DFT results

| Compound | Method | Result |
|---|---|---|
| N on Se's site beside a vacancy of Se across the layer in free-standing monolayer 2H-WSe2 | r²SCAN+rVV10 | lowest-energy charge state for a mid-gap Fermi level 0.00 e |
| Zr_W in free-standing monolayer 2H-WS₂ | HSE06 hybrid DFT | lowest-energy charge state for a mid-gap Fermi level -1 e; highest stable charge state 0.00 e; minimum stable charge state -2 e |